{"formula": "hexagonal lanthanum oxide", "case": "Hf replacing La neighboring Y replacing La (Hf_{La}–Y_{La}), charge 0, spin 1/2, about C1 symmetry, nucleus: Y with 5 O at 2.22 to 2.43 Å, part of the defect, 3.58 Å from the atom with the most spin", "xc": "DD-PBE0 on HSE06 geometries", "remark": "the isotropic part lacks core polarization", "isotropic ⁸⁹Y hyperfine coupling a [MHz]": -0.41, "axial ⁸⁹Y hyperfine coupling b (A∥ = a + 2b) [MHz]": -1.24}